Calculated properties

| crystal | case | theory | remark | result |
|---|---|---|---|---|
| CoCl on the Co/Si-terminated CoSi(100) surface at an initial Si adatom coverage of 15.4 nm⁻² | in-plane cell area 1.17 nm² | optB88-vdW//rev-vdW-DF2 | the same calculation in rev-vdW-DF2 missed its lab check on clean surfaces | formation energy (against Co(s), HCl(g) and H2(g)) -1.33 eV; change in adsorption energy from the clean surface (positive if weaker) -0.41 eV |
| a-InGaZnO4:F_i | at a site where it rests at charge -1 as a fluoride ion, with F bonded to Ga at 2.06 Å, Ga at 2.23 Å, In at 2.24 Å, In at 2.61 Å, Fermi level at the conduction band minimum, against ½F2 | hybrid DFT (HSE06) | a learned potential made the glass; not checked against measurements; one site in one model | formation energy (charge -1) -2.76 eV |
| CH3CH(C)NCHC* on Ni(111) | - | RPBE//rev-vdW-DF2 | the same calculation in rev-vdW-DF2 missed its lab check | formation energy (against CH4(g), NH3(g) and H2(g)) 7.64 eV |
| CH3CO* on CH3C-precovered Rh(111), 6.0 CH3C nm⁻² | in-plane cell area 1.01 nm² | optB88-vdW//rev-vdW-DF2 | the same calculation in rev-vdW-DF2 missed its lab check on clean surfaces | formation energy (against CH4(g), H2O(g) and H2(g)) 1.57 eV; change in adsorption energy from the clean surface (positive if weaker) 0.22 eV |
| V_O near the a-HfO2/a-InGaZn4O7 interface | layer: amorphous HfO2, distance from interface 1: 0.2 Å, bonded atoms: 2 Hf + 1 Zn, Fermi level: VBM of a-InGaZn4O7, reference: O2 molecules | HISS | one site in one model; not checked against measurements | formation energy (charge 0) 6.20 eV |
| Cl dopant at the O site of amorphous In-Zn-O with cation ratio In:Zn = 1:1 | at an O site with original In–O bond lengths of 2.08, 2.12 and 2.15 Å, EF at the CBM, referenced to ½Cl2 and ½O2 | HSE06 (relaxed in HSE06) | a learned potential made the glass; not checked against measurements; one site in one model; may include the glass's own relaxation; includes a lasting rearrangement of the glass | formation energy (charge +1) 1.32 eV |
| F dopant at the O site of amorphous Ga-Zn-O with cation ratio Ga:Zn = 2:1 | at an O site with original Ga–O bond lengths of 1.84, 1.86 and 1.89 Å, EF at the CBM, referenced to ½F2 and ½O2 | HSE06 (relaxed in HSE06) | a learned potential made the glass; not checked against measurements; one site in one model | formation energy (charge +1) 0.72 eV |
| CH3C(O)2CHC(CH2)O* on Ru(10-15) | - | r²SCAN+rVV10//rev-vdW-DF2 | the same calculation in rev-vdW-DF2 missed its lab check | formation energy (against CH4(g), H2O(g) and H2(g)) 3.21 eV |